DFT results

* F-for-O substitution in amorphous Ga-Zn oxide with 2 Ga to every 1 Zn, for E_F at the conduction band minimum and ½F₂ and ½O₂ reservoirs, at the oxygen site formerly bound to gallium at 1.81 and 1.88 Å and zinc at 1.99 Å: HISS (remark: a learned potential made the glass; not checked against measurements; one site in one model; includes a lasting rearrangement of the glass) formation energy (charge +1) 0.30 eV
* wurtzite ZnO (P6₃mc), Ga_Zn–N_O pair, charge +1, spin 1/2, about Cs symmetry, nucleus: Zn with 3 O at 1.93 to 1.94 Å and 1 N at 2.15 Å, 2.15 Å from the atom with the most spin: r2SCAN on HSE06 geometries (remark: the isotropic part lacks core polarization) isotropic ⁶⁷Zn hyperfine coupling a -33.8 MHz, axial ⁶⁷Zn hyperfine coupling b (A∥ = a + 2b) 8.59 MHz
* rutile TiO2 (P42/mnm), Ir on Ti's site, net spin 0 μB at charge -1 and 1 μB at charge -2: HISS (remark: depends on the cell's size; this method missed its lab check) transition level above valence band (-1/-2) 3.38 eV, transition level below conduction band (-1/-2) 0.78 eV
* low-density a-InGaZnO₄ (ρ = 5.53 g/cm³), O atom (bonded to 1 In and 2 Ga; 3.46 Å from the defect) at an O vacancy with one H 2.5 Å away (charge -1; as H on metal; the missing O was bonded to 4 In; the metals nearest to the vacant site are In at 1.9 Å, In at 2.0 Å, In at 2.5 Å, In at 2.7 Å and Ga at 3.6 Å): r2SCAN (remark: not checked against measurements; a learned potential made the glass; metals trap two of the electrons, and in HSE06 such forms are almost never as stable as charge +1; includes a lasting rearrangement of the glass; without the cell's charged background, about 0.2 eV higher per unit of positive charge; with the core hole its sign may differ) initial-state O 1s binding-energy shift (relative to its element's mean in the defect-free film) 0.46 eV, initial-state O 1s binding-energy shift (relative to the same atom without the defect) -0.17 eV
* SiH₂OC(CH₃)(CHC(CH₃)(O))(ads) → SiHOC(CH₃)(CHC(CH₃)(O))(ads) + H(ads) on Ir(100): r2SCAN+rVV10//rev-vdW-DF2 (remark: the same calculation in rev-vdW-DF2 missed its lab check; the saddle is mainly another motion than the bond's breaking) activation barrier from the adsorbed reactant 0.21 eV
* ordered Hf₀.₅Zr₀.₅O₂ (Pc), La_Hf–Hᵢ pair, polar orthorhombic phase, Hf and Zr in alternate (001) planes, charge -2, C1 symmetry, local vibrational mode: the highest of 3: r2SCAN harmonic wavenumber 1474 cm-1, harmonic wavenumber (D in place of the defect's H) 1054 cm-1
* Ta (Im3̄m), In randomly substituted for Ta, c = 12.0/100 per lattice site: PBEsol density of states at the Fermi level 0.97 states/(eV atom)
* monoclinic HfO₂, In_Hf–Zr_Hf pair, charge +1, spin 1, about C1 symmetry, nucleus: In with 6 O at 2.08 to 2.33 Å, part of the defect, 2.2 Å from the atom with the most spin: r2SCAN on HSE06 geometries (remark: the isotropic part lacks core polarization) isotropic ¹¹⁵In hyperfine coupling a -105 MHz, axial ¹¹⁵In hyperfine coupling b (A∥ = a + 2b) 1.53 MHz